Simulation summary

When an F atom (bonded to W) of intact adsorbed WF6 on bare, distorted (100) surface of cubic TaN (surface concentration Γ = 0.65 nm⁻²) is calculated with r²SCAN on r²SCAN+rVV10 geometries (remark: the thin slab distorts; the surface is metastable, as it has a lower form; a lower magnetic state wasn't used; a bond of the surface opens), the Q_Bader of F (ground state) is -0.65 e, the F Bader charge (core-hole state, incl. hole charge) is 0.02 e and the extra electrons in the adsorbate's Bader volumes with the core hole relative to the ground state (overestimate of charge transfer) is 0.74. We ran r²SCAN on Bi on Ge's site next to C on Ge's site in diamond-cubic Ge [Fd-3m] (at the measured lattice, charge 0, C3v symmetry, atom: the defect's C, with 3 Ge and 1 Bi as neighbours) (remark: the cell may be too small) and found that its on-site IFC along the stiffest principal axis (rest of the lattice fixed) is 12.7 eV/Å², its self-force constant along the middle principal axis with the rest of the lattice frozen is 12.6 eV/Å² and its smallest eigenvalue of the on-site force-constant matrix with all other atoms held fixed is 3.90 eV/Å². We ran RPBE//r²SCAN+rVV10 on initially clean Cu2O(111) with 14.5 adsorbed HCl molecules per nm² (A = 1.24 nm² per surface cell) (remark: a rebuilt layer, which a real surface needn't reach) and found that its ΔE_vac vs. the unmodified surface (referenced to the potential deep in the slab) is 0.52 eV. We ran BEEF-vdW on rescaled rev-vdW-DF2 geometries on substitutional Pd at a site 2.3 Å below the Ru(10-11) surface (remark: the same calculation in rev-vdW-DF2 missed its lab check on pure metals) and found that its Pd_Ru defect formation energy with chemical potentials from solid Pd and solid Ru is 0.89 eV and its segregation energy relative to the equivalent site 4.4 Å below the surface (negative if this site is favored) is 0.31 eV. We ran HSE06 on r²SCAN geometries on a Ga atom (bonded to 4 O; 3.14 Å from the defect) at an O vacancy with one H 2.3 Å away (charge -1; as H on metal; the missing O was bonded to 2 In and 2 Zn; the metals nearest to the vacant site are Zn at 1.6 Å, In at 1.8 Å, Zn at 1.9 Å, In at 2.3 Å and Ga at 3.4 Å) in a-InGaZnO4 obtained at a quenching rate of 270 K ps⁻¹ (remark: such values missed their lab check; a learned potential made the glass; it may ionize in a larger cell; metals trap two of the electrons, and in HSE06 such forms are almost never as stable as charge +1) and found that its ⁷¹Ga quadrupolar coupling constant C_Q is 21.0 MHz. When the reactant complex of the gas-phase ligand exchange Pt(CH3)2(cod) + Al(C2H5)3 → Pt(C2H5)(CH3)(cod) + Al(C2H5)2(CH3) (singlet; cod: 1,5-cyclooctadiene) is calculated with ωB97M-V//ωB97X-D3(BJ) (remark: not checked against measurements), the ΔH_298 with respect to the isolated reactants is -51.8 kJ mol⁻¹. When the reaction Hf* + PMe3(g) → Hf(PMe3)* at a top Hf atom (originally bonded to 6 F; already out on the surface, 6.3 Å from its lattice site) on fluorinated m-HfO2(-111), F areal density 18.3 × 10¹⁴ cm⁻² (after surface restructuring, in a cell of 1.31 nm²) is calculated with RPBE//r²SCAN+rVV10 (remark: not checked against measurements; a state may be metastable; the surface has many rebuilt forms, and lower ones may exist; the surface is metastable, as it has a lower form), the reaction energy of the ligand's uptake is -0.34 eV. We ran HISS on arsenic incorporated on the zirconium sublattice (As_Zr) in baddeleyite (O2Zr) (total spin moment of 1 μB in the 0 charge state and 0 μB in the -1 charge state) (remark: one charge is never the lowest (negative U); the host also self-traps holes; such values missed their lab check) and found that its emission FWHM at 0 K for hole capture in charge state -1 is 0.48 eV. We ran PBE0-D3(BJ)//ωB97X-D3(BJ) on gaseous Hf(SiH3)(NMe2)3 (name: tris(dimethylamido)(silyl)hafnium) (remark: not checked against measurements; the ion is at best metastable) and found that its negative-ion vertical detachment energy is 0.45 eV. When Co/Ir(111) (single adatom, B step, triangular microfacet) is calculated with transition-state theory on RPBE with r²SCAN+rVV10's prefactor (remark: the same calculation in r2SCAN+rVV10 missed its lab check on barriers), the k_hop,down per path (T = 25 °C) is 2.5e+07 s⁻¹, the k_hop,down per path (T = 100 °C) is 2.5e+08 s⁻¹, the k_hop,down per path (T = 250 °C) is 3.4e+09 s⁻¹ and the k_hop,down per path (T = 400 °C) is 1.5e+10 s⁻¹. When palladium incorporated on the scandium sublattice (Pd_Sc) in cubic O3Sc2 (Wyckoff 8a site, 6-fold coordinated by O, mean neighbour distance 2.12 Å) is calculated with HSE06 (remark: this charge state isn't settled), the nearest-neighbour distance dNN of Pd (neighbour: O), charge +3 is 2.01 Å and the displacement of Pd from the lattice site in charge state +3 is 0.02 Å. When a vacancy–manganese defect pair (V_Ga–Mn_Ga) in wurtzite GaN (charge 0, spin 5/2, about Cs symmetry, nucleus: Ga with 4 N at 1.95 Å, 3.19 Å from the atom with the most spin, mean of 2 alike) is calculated with DD-PBE0 on HSE06 geometries (remark: may be spin-contaminated), the ⁶⁹Ga nuclear quadrupole coupling eQV_zz/h is -2.08 MHz and the N↑ − N↓ in the atom's Voronoi cell is 0.008 electrons. We ran r²SCAN+rVV10 on the band of the Si-O stretch of OH bonded to Si (mixed with the bend of OH bonded to Si; motion of the slab's own bonds; one mode per cell) at the reacting site before the step Hf-O-H* + Zr(NMe2)4 → Hf-O-Zr(NMe2)3* + HNMe2 (earlier: HfCl4 binds at O-H and loses Cl as HCl, then H2O replaces the grafted group's Cl with OH, releasing HCl (three times)) on α-cristobalite SiO2(101) slab bearing 4.9 single silanols (≡Si-OH) per square nanometer of surface (A_cell = 1.6 nm²) and found that its mean length of the bonds involved in the stretch is 1.614 Å, its longitudinal Cartesian force constant between the bonded atoms is 28.0 eV/Å² and its contribution of the assigned motion to the band is 48 %. We ran a collision-limit estimate on ωB97M(2)//PBE0-D3(BJ) on the gas-phase reaction Li(C5Me5) → Li + C5Me5 (remark: not checked against measurements) and found that its common logarithm of an upper bound on the high-pressure-limit rate constant in s⁻¹ at 200 °C is -16.6, its common logarithm of an upper bound on the high-pressure-limit rate constant in s⁻¹ at 300 °C is -10.8 and its common logarithm of an upper bound on the high-pressure-limit rate constant in s⁻¹ at 400 °C is -6.6. When a single Nb adatom at a square-microfacet (A-type) step on the Cu(111) surface is calculated with transition-state theory on PBEsol with r²SCAN+rVV10's prefactor (remark: the same calculation in r2SCAN+rVV10 missed its lab check on barriers; the adatom is metastable, as it's lower once it enters or rearranges the surface; the prefactor is assumed, and may be tenfold off), the exchange-mediated step-descent rate per path, 25 °C is 1.4e+10 s⁻¹ and the exchange-mediated step-descent rate per path, 100 °C is 3.5e+10 s⁻¹. When a Cl atom (in Cl4W; bonded to W) of the adsorbed product of the step O-H* + WCl5 → O-WCl4* + HCl on hydroxylated monoclinic HfO2(-111), with 2.3 terminal OH and 2.3 bridging OH per nm² (coverage 0.76 per nm²) is calculated with r²SCAN on r²SCAN+rVV10 geometries (remark: the product may have lower forms), the Q_Bader of Cl (ground state) is -0.53 e, the Cl Bader charge (core-hole state, incl. hole charge) is 0.10 e and the extra electrons in the adsorbate's Bader volumes with the core hole relative to the ground state (overestimate of charge transfer) is 0.30.